The V_Si–B complex in ZrSi2 (zirconium disilicide) [Cmcm, orthorhombic] (most stable of the nonequivalent Si vacancy sites) was studied in PBEsol on rescaled r2SCAN geometries (remark: not checked against measurements), where its log10 of the vacancy concentration per host atom required to trap 50% of the B at 100 °C equals -42.1, its log10 of the vacancy concentration per host atom required to trap 50% of the B at 400 °C equals -23.6 and its log10 of the vacancy concentration per host atom required to trap 50% of the B at 800 °C equals -15.0.